DFT results

We ran PBEsol+SOC on MoGeSi in #43 and found that its average DOS within approximately ±0.2 eV of the Fermi level is 0.272 states/eV per atom.
We ran SG4 on L12 HfPt3 in Pm-3m and found that its average DOS within approximately ±0.2 eV of the Fermi level is 0.057 states/eV per atom.
We ran DFT-LDA on VHfS4 in #187 (lattice parameters set to WHfS4 values) and found that its average DOS within approximately ±0.2 eV of the Fermi level is 0.426 states/eV per atom, its spin polarisation in the vicinity of the Fermi level is -42.30 % and its maximum atom-resolved spin moment is 0.558 μB.
We ran GGA-PBEsol on RhSn2 in #140 and found that its average DOS within approximately ±0.2 eV of the Fermi level is 0.393 states/eV per atom.
When Zn4OTe3 in #215 is calculated with r²SCAN (remark: doubtful), the average DOS within approximately ±0.2 eV of the Fermi level is 0.175 states/eV per atom.
When Y2AuGe in Amm2 is calculated with r2SCAN-L, the average DOS within approximately ±0.2 eV of the Fermi level is 0.417 states/eV per atom and the average electron speed at the Fermi level is 3.723 10⁵ m/s.
We ran r²SCAN on Ti3Zn2Ga in #123 ((001)-plane biaxial strain: +0.75%) and found that its average DOS within approximately ±0.2 eV of the Fermi level is 0.905 states/eV per atom, its E(ε) − E(0) is 0.719 meV/atom and its average of the two in-plane principal stresses (tension taken as positive) is 0.851 GPa.
When InHf2Ti in P4/mmm is calculated with DFT-LDA, the average DOS within approximately ±0.2 eV of the Fermi level is 0.908 states/eV per atom and the average electron speed at the Fermi level is 3.128 10⁵ m/s.
We ran OFR2 on YMn2Ga2C in #123 (uniaxial strain ε = -3% along [100]) and found that its average DOS within approximately ±0.2 eV of the Fermi level is 0.760 states/eV per atom and its spin polarisation in the vicinity of the Fermi level is 18.09 %.
When TiTaNbAl5 in #123 is calculated with r2SCAN+SOC, the average DOS within approximately ±0.2 eV of the Fermi level is 0.314 states/eV per atom.
When AgNi2In in #194 is calculated with HSE, the average DOS within approximately ±0.2 eV of the Fermi level is 0.364 states/eV per atom.
When LaYAuGe in Amm2 (on the lattice of LaYRhGe) is calculated with r²SCAN, the average DOS within approximately ±0.2 eV of the Fermi level is 0.619 states/eV per atom, the average electron speed at the Fermi level is 3.478 10⁵ m/s, the unscreened plasma energy averaged over polarisation directions is 3.150 eV and the bulk resistivity × MFP, directional mean is 19.73 10⁻¹⁶ Ω m².
When ZnAg in P4/nmm is calculated with rev-vdW-DF2, the average DOS within approximately ±0.2 eV of the Fermi level is 0.261 states/eV per atom.
We ran GGA-PBEsol on ScFeGa5 in #123 and found that its average DOS within approximately ±0.2 eV of the Fermi level is 0.440 states/eV per atom.
We ran HSE on W3Ru5 in #187 and found that its average DOS within approximately ±0.2 eV of the Fermi level is 0.728 states/eV per atom.
We ran GGA-PBEsol on TaNbCu3Al3 in P4mm and found that its average DOS within approximately ±0.2 eV of the Fermi level is 0.520 states/eV per atom.
When CsHgSb in #160 is calculated with r²SCAN, the average DOS within approximately ±0.2 eV of the Fermi level is 0.064 states/eV per atom.
We ran DFT-LDA on Co2ZrGe2 in #139 ((110)-plane biaxial strain: +1.6%) and found that its average DOS within approximately ±0.2 eV of the Fermi level is 0.608 states/eV per atom, its E(ε) − E(0) is 7.963 meV/atom and its average of the two in-plane principal stresses (tension taken as positive) is 5.647 GPa.
When Y3GaSe2 in #71 ((001)-plane biaxial strain: -2%) is calculated with r²SCAN, the average DOS within approximately ±0.2 eV of the Fermi level is 0.191 states/eV per atom, the E(ε) − E(0) is 9.054 meV/atom and the average of the two in-plane principal stresses (tension taken as positive) is -3.032 GPa.
When SrAgSi3 in I4mm is calculated with mBEEF, the average DOS within approximately ±0.2 eV of the Fermi level is 0.219 states/eV per atom.
When SrIrGe2 in #166 is calculated with r²SCAN, the average DOS within approximately ±0.2 eV of the Fermi level is 0.560 states/eV per atom and the average electron speed at the Fermi level is 4.340 10⁵ m/s.
We ran GGA-PBEsol on Ni3Si in #221 (shear strain of +4.5% between the [110] and [001] directions) and found that its average DOS within approximately ±0.2 eV of the Fermi level is 0.549 states/eV per atom, its average electron speed at the Fermi level is 1.526 10⁵ m/s, its E(ε) − E(0) is 9.683 meV/atom and its shear stress component is 6.661 GPa.
When Hf2CSn in #166 is calculated with HSE, the average DOS within approximately ±0.2 eV of the Fermi level is 0.386 states/eV per atom and the average electron speed at the Fermi level is 6.277 10⁵ m/s.
We ran HSE on Ti3HfAl2C2 in P3m1 and found that its average DOS within approximately ±0.2 eV of the Fermi level is 0.238 states/eV per atom, its G_VRH is 124.0 GPa, its E_Hill is 291.2 GPa, its elastic stiffness constant C11 is 328.1 GPa, its elastic stiffness constant C12 is 68.38 GPa and its elastic stiffness constant C13 is 64.76 GPa.